Crystal	System	Functional	Remark	⁷¹Ga NMR quadrupolar coupling parameter C_Q [MHz]
amorphous phase of In-Ga-Zn-O with 4:2:3 cation stoichiometry	Ga atom (bonded to 5 O; 2.90 Å from the defect) at interstitial H (charge +1; as a hydroxyl; nearest metals Zn at 2.3 Å, Zn at 2.4 Å, In at 2.7 Å, In at 2.8 Å and Ga at 2.9 Å)	HSE06 on r2SCAN geometries	such values missed their lab check; a learned potential made the glass; the structure isn't a minimum in HSE06; includes a lasting rearrangement of the glass	9.0